First-principles data

compound & space group & case & functional & remark & result \\
\hline
hexagonal rhenium diboride & - & after r2SCAN structural relaxation & LAK + Boltzmann transport with a constant mean free path & the same calculation in r2SCAN missed its lab check; the mean Hall coefficient's sign depends on the scattering that is assumed; so anisotropic that a polycrystal's value can lie far from the mean & initial slope dρ_H/dB of the ordinary Hall resistivity for B ∥ a at 295 K (negative if electron-like) 1.75 ×10⁻¹⁰ m³/C; low-field ordinary Hall coefficient R$_{H}$ at 295 K for B ∥ c -2.00 ×10⁻¹⁰ m³/C; orientationally averaged weak-field ordinary Hall coefficient at 295 K 0.498 ×10⁻¹⁰ m³/C \\
hexagonal La2O3 & P-3m1 & Mg migration by the vacancy mechanism, path: the lowest for long-range travel within one plane, on La's site, paired with a vacancy of La, charge -4 & DD-r²SCAN & the pair may not be bound; a rival form or path lies close; not checked against measurements & ΔV$_{m}$ (> 0 if the migration barrier rises under compression) 4.8 Å^3; rate of change of the diffusion barrier with equibiaxial tensile strain in the (001) plane 122 meV/%; min. dE_m/dε over orientations (uniaxial stress ∥ [100], tensile ε > 0) -11 meV/%; highest change in migration barrier per unit tensile strain over all orientations, uniaxial stress along [100] 57 meV/% \\
amorphous Si$_{40}$O$_{40}$N$_{18}$C$_{10}$H$_{14}$ cell representing SiOCN with 11 at.% H & - & reaction Si-C + H2 → Si-H + H-C of one molecule with one Si-C bond, at one 1.98 Å bond picked for a low transition state, with the attacked Si bonded to 2 O, 1 N and 1 C, and the leaving C to 2 H and 2 Si at angles of 97°, 109° and 140° to the bond & transition-state theory on r²SCAN+rVV10 & not checked against measurements; the glass is a bond-switching model; other bonds change too; no tunnelling or back reaction & log10 of the frequency factor in s⁻¹ at 900 °C, zero-point term included 10.8 \\
polar orthorhombic (Pca21) ZrO$_{2}$ with Lu on 6.25% of the cation sites and compensating vacancies on 1.56% of the O sites & - & coherently strained (111) film, -2% biaxial, disorder represented by one Zr$_{30}$Lu$_{2}$O$_{63}$ quasirandom cell, single ferroelectric domain, 1-axis long, 3-axis parallel to the fluorite-referenced polarization & PBEsol & not checked against measurements & second-order elastic constant C44 78 GPa; second-order elastic constant C55 81 GPa; second-order elastic constant C66 115 GPa \\